First-principles data

We ran HSE06 on r2SCAN+rVV10 geometries on an (100)-oriented 180° domain boundary in polar orthorhombic ZrO₂, space group Pca2_1 (under -2% biaxial strain in the plane perpendicular to the polar axis, tetragonal pattern retained, polar layers displaced by ½ unit cell) (remark: not checked against measurements; the cell's two walls may interact) and found that its domain-wall energy is 379.8 mJ/m².